Computed values

r2SCAN run on the Σ13 (111) twist grain boundary in fcc Cu (remark: not checked against measurements) finished: work of separation relative to the crystal's relaxed free surfaces = 2.75 J m⁻², single-crystal cleavage work parallel to the boundary planes = 3.16 J m⁻²
r2SCAN run on Σ83 (119)[1-10] symmetric tilt grain boundary in fluorite NiSi2 (remark: not checked against measurements) finished: work of separation relative to the crystal's relaxed free surfaces = 2.45 J m⁻², single-crystal cleavage work parallel to the boundary planes = 3.35 J m⁻²
r2SCAN run on Σ9 [1-10] (111)//(-1-15) asymmetrical tilt boundary in FCC Au (remark: not checked against measurements; may depend on the cell's size) finished: work of separation relative to the crystal's relaxed free surfaces = 1.67 J m⁻²
r2SCAN run on hcp-Re symmetric tilt GB, GB plane (30-34), tilt axis [1-210] (remark: not checked against measurements; may depend on the cell's size) finished: work of separation relative to the crystal's relaxed free surfaces = 5.76 J m⁻²
r2SCAN run on hcp-Zr symmetric tilt GB, GB plane (20-23), tilt axis [1-210] (remark: not checked against measurements; r2SCAN puts another bulk phase lower; may depend on the cell's size) finished: work of separation relative to the crystal's relaxed free surfaces = 2.97 J m⁻²
r2SCAN run on Σ37 (610)[001] symmetric tilt grain boundary in bcc W (remark: not checked against measurements) finished: work of separation relative to the crystal's relaxed free surfaces = 6.16 J m⁻², single-crystal cleavage work parallel to the boundary planes = 8.56 J m⁻²
r2SCAN run on the Σ83 (735)[11-2] symmetric tilt grain boundary in rock-salt HfN (remark: not checked against measurements) finished: work of separation relative to the crystal's relaxed free surfaces = 2.97 J m⁻², single-crystal cleavage work parallel to the boundary planes = 4.96 J m⁻²
r2SCAN run on Σ43 (556)[1-10] symmetric tilt grain boundary in bcc Ta (remark: not checked against measurements; a lower structure may exist; may depend on the cell's size) finished: work of separation relative to the crystal's relaxed free surfaces = 4.58 J m⁻²
r2SCAN run on Σ55 (756)[11-2] symmetric tilt grain boundary in fcc Rh (remark: not checked against measurements) finished: work of separation relative to the crystal's relaxed free surfaces = 3.66 J m⁻², single-crystal cleavage work parallel to the boundary planes = 4.89 J m⁻²
r2SCAN run on Σ31 (651)[-111] symmetric tilt grain boundary in diamond-cubic Si (remark: not checked against measurements; may depend on the cell's size) finished: work of separation relative to the crystal's relaxed free surfaces = 2.82 J m⁻²
r2SCAN run on the (20-23)[1-210] symmetric tilt grain boundary in hcp Os (remark: not checked against measurements) finished: work of separation relative to the crystal's relaxed free surfaces = 5.49 J m⁻², single-crystal cleavage work parallel to the boundary planes = 7.74 J m⁻²
r2SCAN run on (10-15) twin boundary in WC-type MoP (remark: not checked against measurements; a lower structure may exist) finished: work of separation relative to the crystal's relaxed free surfaces = 3.95 J m⁻²
r2SCAN run on (10-12)[1-210] symmetric tilt grain boundary in AlB2-type TiB2 (remark: not checked against measurements) finished: work of separation relative to the crystal's relaxed free surfaces = 4.15 J m⁻², single-crystal cleavage work parallel to the boundary planes = 7.61 J m⁻²
r2SCAN run on Σ43 (335)[1-10] symmetric tilt grain boundary in rock-salt TiN (remark: not checked against measurements) finished: work of separation relative to the crystal's relaxed free surfaces = 3.69 J m⁻², single-crystal cleavage work parallel to the boundary planes = 6.27 J m⁻²
r2SCAN run on Sigma 3 (22-1)/(001)[1-10] asymmetrical tilt GB in MgO with the NaCl structure (remark: not checked against measurements) finished: work of separation relative to the crystal's relaxed free surfaces = 1.98 J m⁻², single-crystal cleavage work parallel to the boundary planes = 4.43 J m⁻²
r2SCAN run on the (11-27)[1-100] symmetric tilt grain boundary in hcp Ti (remark: not checked against measurements; r2SCAN puts another bulk phase lower; a lower structure may exist; may depend on the cell's size; the boundary is a wide layer) finished: work of separation relative to the crystal's relaxed free surfaces = 3.37 J m⁻²
r2SCAN run on Σ13 (320)[001] symmetric tilt grain boundary in rutile TiO2 (remark: not checked against measurements; may depend on the cell's size) finished: work of separation relative to the crystal's relaxed free surfaces = 1.50 J m⁻²
r2SCAN run on hcp-Ru symmetric tilt GB, GB plane (11-29), tilt axis [1-100] (remark: not checked against measurements) finished: work of separation relative to the crystal's relaxed free surfaces = 4.43 J m⁻², single-crystal cleavage work parallel to the boundary planes = 6.57 J m⁻²
r2SCAN run on Σ17(530)[001] STGB in fcc Ag (remark: not checked against measurements) finished: work of separation relative to the crystal's relaxed free surfaces = 1.69 J m⁻², single-crystal cleavage work parallel to the boundary planes = 2.23 J m⁻²
r2SCAN run on the (32-54) twin boundary in WC-type TaN (remark: not checked against measurements) finished: work of separation relative to the crystal's relaxed free surfaces = 3.74 J m⁻², single-crystal cleavage work parallel to the boundary planes = 6.96 J m⁻²
r2SCAN run on fcc Al Σ29(423)/[11-2] symmetric tilt boundary (remark: not checked against measurements) finished: work of separation relative to the crystal's relaxed free surfaces = 1.47 J m⁻², single-crystal cleavage work parallel to the boundary planes = 2.13 J m⁻²
r2SCAN run on Σ13 (431)[-111] symmetric tilt grain boundary in diamond-cubic C (remark: not checked against measurements) finished: work of separation relative to the crystal's relaxed free surfaces = 7.71 J m⁻², single-crystal cleavage work parallel to the boundary planes = 11.21 J m⁻²
r2SCAN run on Σ15 (5-12)[11-2] symmetric tilt grain boundary in bcc Fe (remark: not checked against measurements; r2SCAN probably overstates its magnetism) finished: work of separation relative to the crystal's relaxed free surfaces = 3.77 J m⁻²
r2SCAN run on Σ13(431)[-111] STGB in bcc Nb (remark: not checked against measurements; may depend on the cell's size) finished: work of separation relative to the crystal's relaxed free surfaces = 3.74 J m⁻²